Simulation summary

We ran DFT-r2SCAN on SrAg2GeSeS3 in P1 (remark: signs depend on the cell's orientation) and found that its second-harmonic coefficient (d32) is -0.37 pm/V, its second-harmonic coefficient (d14) is 0.24 pm/V, its second-harmonic coefficient (d16) is -0.18 pm/V and its second-harmonic coefficient (d33) is -0.11 pm/V. We ran DFT-r2SCAN on Zn3WN4 in Pmn21 (remark: signs depend on the cell's orientation) and found that its second-harmonic coefficient (d33) is -18.0 pm/V, its second-harmonic coefficient (d32) is 11.4 pm/V and its second-harmonic coefficient (d31) is 11.3 pm/V. When Ca3La3(BO3)5 in P63mc is calculated with DFT-r2SCAN (remark: signs depend on the cell's orientation), the second-harmonic coefficient (d33) is 1.64 pm/V and the second-harmonic coefficient (d31) is -0.38 pm/V. We ran DFT-r2SCAN on NH4TiOF3 in Pma2 (remark: signs depend on the cell's orientation) and found that its second-harmonic coefficient (d31) is -3.28 pm/V, its second-harmonic coefficient (d33) is 1.03 pm/V and its second-harmonic coefficient (d32) is 0.30 pm/V. We ran DFT-r2SCAN on Cd5Te4S in R3m (remark: signs depend on the cell's orientation) and found that its second-harmonic coefficient (d33) is -84.9 pm/V, its second-harmonic coefficient (d22) is 38.5 pm/V and its second-harmonic coefficient (d31) is 13.4 pm/V. We ran DFT-r2SCAN on Rb2Sr2(CO3)3 in I213 (remark: signs depend on the cell's orientation) and found that its second-harmonic coefficient (d14) is -0.20 pm/V. We ran DFT-r2SCAN on the sodium strontium arsenide NaSrAs in P-62m (remark: signs depend on the cell's orientation) and found that its second-harmonic coefficient (d11) is 18.5 pm/V. When AgBO2 in Cc is calculated with DFT-r2SCAN (remark: signs depend on the cell's orientation), the second-harmonic coefficient (d33) is -2.04 pm/V, the second-harmonic coefficient (d32) is 1.96 pm/V, the second-harmonic coefficient (d11) is -1.43 pm/V, the second-harmonic coefficient (d13) is -0.43 pm/V, the second-harmonic coefficient (d12) is 0.33 pm/V and the second-harmonic coefficient (d31) is -0.21 pm/V. We ran DFT-r2SCAN on the calcium gallium oxide Ca2Ga2O5 in Ima2 (remark: signs depend on the cell's orientation) and found that its second-harmonic coefficient (d31) is -1.22 pm/V, its second-harmonic coefficient (d33) is 0.82 pm/V and its second-harmonic coefficient (d32) is -0.61 pm/V. We ran DFT-r2SCAN on As2Se5 in Fdd2 (remark: signs depend on the cell's orientation) and found that its second-harmonic coefficient (d32) is 29.8 pm/V, its second-harmonic coefficient (d31) is -26.3 pm/V and its second-harmonic coefficient (d33) is -13.1 pm/V. When the copper aluminum telluride CuAlTe2 in I-42d is calculated with DFT-r2SCAN (remark: signs depend on the cell's orientation), the second-harmonic coefficient (d14) is 34.8 pm/V. When ordered YInSe0.5S1.5 in P3m1 is calculated with DFT-r2SCAN (remark: signs depend on the cell's orientation), the second-harmonic coefficient (d33) is 14.4 pm/V, the second-harmonic coefficient (d22) is 4.23 pm/V and the second-harmonic coefficient (d31) is 1.28 pm/V.